Crystal & Case & Functional & Result \\
\hline
intermediate in the gas-phase exchange of ligands between GaH(CH$_3$)$_2$ and AlH$_3$ to give GaH$_2$(CH$_3$) and AlH$_2$(CH$_3$) & singlet, with both the old and the new bonds & ωB97X-D3(BJ) & Al-C internuclear distance for the bond formed in going from reactants to products 2.11 angstrom; MBO(Al–C) for the bond formed during the reaction 0.64 \\
the product complex of the gas-phase ligand exchange Pt(CH3)2(CO)2 + AlH3 → PtH(CH3)(CO)2 + AlH2(CH3) & singlet & ωB97X-D3(BJ) & Al-C internuclear distance for the bond formed in going from reactants to products 1.96 angstrom; MBO(Al–C) for the bond formed during the reaction 1.07 \\
reactant complex of the gas-phase ligand exchange TiCpCl3 + AlH3 → TiHCl3 + AlH2Cp & singlet & ωB97X-D3(BJ) & Al-C internuclear distance for the bond formed in going from reactants to products 3.45 angstrom; MBO(Al–C) for the bond formed during the reaction 0.02 \\
the transition state of the gas-phase ligand exchange Al(CH3)2Cl + SnCl4 → Al(CH3)Cl2 + Sn(CH3)Cl3 & singlet path & ωB97X-D3(BJ) & length of the Al-C bond being cleaved 1.99 angstrom; Mayer bond order for the Al-C bond being cleaved 0.86; length of the Sn-Cl bond being cleaved 2.60 angstrom; Mayer bond order for the Sn-Cl bond being cleaved 0.48; r(Al–Cl) for the bond being formed 2.23 angstrom; Mayer bond order (MBO) of the Al–Cl bond being formed 0.77 \\
gas-phase formation of Al(CH$_3$CH$_2$O)(C$_2$H$_5$)$_2$ and C$_2$H$_6$ from Al(C$_2$H$_5$)$_3$ and CH$_3$CH$_2$OH by protonolysis & - & ωB97X-D3(BJ) & bond length r(Al–C) (reactant 1, reacting bond) 1.96 angstrom; Mayer bond order (MBO) of the reactive Al–C bond in the first reactant 1.03; net charge on the Al atom in reactant 1 by Hirshfeld partitioning 0.57 e; length of the reacting H–O bond in the second reactant 0.96 angstrom; BO_Mayer(H–O) of the reacting bond in reactant 2 0.98 \\
the transition state of the gas-phase ligand exchange TaH3Cp2 + Al(CH3)3 → TaH3(CH3)Cp + Al(CH3)2Cp & singlet path & ωB97X-D3(BJ) & r(Al–C) for the bond being formed 2.53 angstrom; Mayer bond order (MBO) of the Al–C bond being formed 0.25 \\
intermediate in the gas-phase exchange of ligands between Co(CH$_2$CHCH$_2$)(CO)$_3$ and Al(C$_2$H$_5$)$_3$ to give Co(C$_2$H$_5$)(CO)$_3$ and Al(CH$_2$CHCH$_2$)(C$_2$H$_5$)$_2$ & singlet, with both the old and the new bonds & ωB97X-D3(BJ) & Al-C internuclear distance for the bond formed in going from reactants to products 2.36 angstrom; MBO(Al–C) for the bond formed during the reaction 0.64 \\
transition state of the gas-phase ligand exchange PtH2(CH3)Cp + AlH3 → PtH3Cp + AlH2(CH3) & singlet path, step 1 of 2 & ωB97X-D3(BJ) & Al-C internuclear distance for the bond formed in going from reactants to products 2.42 angstrom; MBO(Al–C) for the bond formed during the reaction 0.29 \\